Simulation summary

We ran HSE06 hybrid DFT on an interstitial oxygen atom in zinc-blende BP (F-43m, No. 216) (remark: a further charge may be stable; a lower state may be missing; this method missed its lab check) and found that its only stable charge is 0.00 e.
When a substitutional germanium impurity at the silicon site in B20 RuSi is calculated with HSE06 hybrid DFT (remark: this method missed its lab check), the only stable charge is 0.00 e.
We ran DD-RSH-CAM on a substitutional erbium impurity at the aluminum site in CuAu-ordered GaAlAs2 (an ordered alloy) and found that its only stable charge is 0.00 e.
When a substitutional bromine impurity at the oxygen site in HfO2 (Pca2_1, No. 29) (on the 4a site with 3 Hf + 1 O neighbours at a mean 2.21 Å) is calculated with r²SCAN with HSE06 band edges (remark: the carriers may be the host's own; a further charge may be stable; this method missed its lab check), the only stable charge is 1 e.
We ran r²SCAN with HSE06 band edges on a substitutional erbium impurity at the yttrium site in cubic Y2O3 (Ia-3, No. 206) (on the 24d site with 6 O neighbours at a mean 2.28 Å) (remark: a further charge may be stable) and found that its only stable charge is 0.00 e.
When a substitutional lanthanum impurity at the indium site in InSb-I is calculated with DD-RSH-CAM (remark: this method missed its lab check), the only stable charge is 0.00 e.
We ran DD-RSH-CAM on a substitutional boron impurity at the aluminum site in In3AlAs4 (P-43m, No. 215) (an ordered alloy) and found that its only stable charge is 0.00 e.
We ran r²SCAN with HSE06 band edges on a substitutional erbium impurity at the titanium site in anatase TiO2 (remark: a further charge may be stable; this method missed its lab check) and found that its only stable charge is -1 e.
When a substitutional indium impurity at the gallium site in cubic GaAs is calculated with HSE06 hybrid DFT, the only stable charge is 0.00 e.
We ran r²SCAN with HSE06 band edges on a substitutional calcium impurity at the zinc site in wurtzite ZnO and found that its only stable charge is 0.00 e.
When S interstitial inside the layer of free-standing monolayer 1T-ZrS2 is calculated with dielectric-dependent range-separated hybrid r²SCAN (remark: a further charge may be stable), the only stable charge is 0.00 e.
When substitutional zirconium in diamond-cubic Ge (Fd-3m, No. 227) is calculated with r²SCAN with HSE06 band edges (remark: a further charge may be stable; this method missed its lab check), the only stable charge is 0.00 e.
We ran r²SCAN+rVV10 with HSE06 band edges on interstitial O in 2H-MoS2 (P63/mmc) (remark: a further charge may be stable; a lower state may be missing) and found that its only stable charge is 0.00 e.
We ran HSE06 hybrid DFT on Se on S's site in 2H-WS2 (P63/mmc) and found that its only stable charge is 0.00 e.
We ran HSE06 hybrid DFT on a substitutional aluminum impurity at the indium site in zinc-blende InAs (F-43m, No. 216) (remark: this method missed its lab check) and found that its only stable charge is 0.00 e.
We ran DD-RSH-CAM on a substitutional arsenic impurity at the phosphorus site in ZB InP and found that its only stable charge is 0.00 e.
We ran r²SCAN with HSE06 band edges on a substitutional indium impurity at the aluminum site in wurtzite AlN and found that its only stable charge is 0.00 e.
We ran HSE06 hybrid DFT on a substitutional sulfur impurity at the oxygen site in cuprite Cu2O and found that its only stable charge is 0.00 e.
When a substitutional lanthanum impurity at the indium site in ZnInGaO4 (R3m, No. 160) is calculated with r²SCAN with HSE06 band edges, the only stable charge is 0.00 e.
When a substitutional zinc impurity at the germanium site in α-GeTe (R3m, No. 160) is calculated with r²SCAN+rVV10 with HSE06 band edges (remark: a further charge may be stable; this method missed its lab check), the only stable charge is 0.00 e.
We ran r²SCAN+rVV10 with HSE06 band edges on a substitutional barium impurity at the tin site in tetragonal SnO (remark: this method missed its lab check) and found that its only stable charge is 0.00 e.
When interstitial Li in alpha-Si3N4 (P31c) is calculated with DD-RSH-CAM (remark: the carriers may be the host's own; a lower state may be missing; a further charge may be stable; this method missed its lab check), the only stable charge is 1 e.
When a substitutional oxygen impurity at the tellurium site in hexagonal MoTe2 is calculated with HSE06 hybrid DFT (remark: a further charge may be stable), the only stable charge is 0.00 e.
We ran HSE06 hybrid DFT on a substitutional tungsten impurity at the antimony site in tellurantimony (Sb2Te3) (remark: this method missed its lab check) and found that its only stable charge is 0.00 e.